Computed values

The (10-11) surface plane of Ta7V6 intermetallic in R-3m (4.3 Å film) was studied in HSE12, where its workfunction equals 4.04 eV.
The (11-20) surface plane of Y2Cu2GeSn in P3m1 (4.4 Å film) was studied in HISS (remark: doubtful: it includes the strain energy of another functional's geometry), where its surface energy σ equals 1.32 J m-2.
Within DFT-HSE06, the (10-10) surface of hexagonal YH3O3 in P63/m (10.8 Å film) is found to have a surface energy σ of 0.23 J m-2.
Nb2Pd intermetallic in Fmmm was studied in HISS+SOC, where its density of electronic states g(E) within roughly 0.2 eV on either side of the Fermi level equals 0.566 states/eV per atom and its mean magnitude of the group velocity on the Fermi surface equals 6.170 10⁵ m/s.
The point defect V_As[0] (site 1 of 2) in Ga4AsSb3 in Cm (32-atom cell) was studied in r2SCAN+D3(BJ)-ATM, where its computed ε(lowest unoccupied) − ε(highest occupied) equals 0.000 eV.
Ir3CuAl4 intermetallic in P4/mmm was studied in DFT-r2SCAN, where its unit cell dimension a equals 2.970 Å, its c lattice constant equals 12.04 Å, its ρ equals 11.69 g/cc, its mean distance to the closest neighbouring atom equals 2.579 Å and its minimum distance between any two atoms equals 2.558 Å.
Within DFT-PBEsol, the point defect Ca_Sc in scandium chromium sulfide ScCrS3 in R-3 (1 in 6) is found to have a computed widest band gap in the vicinity of the Fermi level of 0.585 eV and a computed ε(lowest unoccupied) − ε(highest occupied) of 0.000 eV.
Within HSE06+D3, an atomically thin sheet of hafnium tin selenide HfSnSe4 in P2_1/m (2 layers) is found to have a mean distance to the closest neighbouring atom of 2.657 Å, an out-of-plane distance between the outermost atoms of 9.658 Å and a mean interlayer d-spacing of 6.405 Å.
Y substituting for Ba in BaPdTe in P63/mmc (1 in 8) was studied in vdW-DF2 (remark: doubtful: it includes the strain energy of another functional's geometry), where its energy of substitution equals 2.05 eV.
The (0001) surface plane of Fe6Co intermetallic in R-3m (11.3 Å film) was studied in PBEsol+DMFT, where its largest long-lived d-shell local moment in the paramagnetic state equals 2.623 μ_B and its maximum instantaneous local moment of a d shell equals 2.811 μ_B.
FeCo4 intermetallic in I4/m was studied in DFT-HSE06 (remark: doubtful: it includes the strain energy of another functional's geometry), where its heat of formation equals -0.24 eV/atom.
Ta8CuAuAlGa in P422 was studied in vdW-DF2 (remark: doubtful: it includes the strain energy of another functional's geometry), where its mixing energy relative to Ta8CuAuGa2 and Ta8CuAuAl2 in the P422 structure equals 8.487 meV per atom.
Within DFT-r2SCAN, the point defect Ti_Cu[0] (16-fold site) in TiCu5 intermetallic in F-43m (24-atom cell, Cu-rich) is found to have a ΔEf of 0.44 eV.
Within DFT-r2SCAN, In3Ga6As8Te in Cm (middle pair) is found to have a computed widest band gap in the vicinity of the Fermi level of 0.257 eV and a computed ε(lowest unoccupied) − ε(highest occupied) of 0.000 eV.
The point defect F_O in Zr4C3O in Cmmm (1 in 4) was studied in DFT-PBEsol, where its density of electronic states g(E) within roughly 0.4 eV on either side of the Fermi level equals 0.260 states/eV per atom.
The (101) surface of Ir2PdGa3 in P4/mmm (5.6 Å film) was studied in r2SCAN+SOC, where its density of electronic states g(E) within roughly 0.2 eV on either side of the Fermi level equals 0.445 states/eV per atom.